Mg₆Nb₅O₂₁P (#8) | r²SCANh | enthalpy of formation: -2.92 eV per atom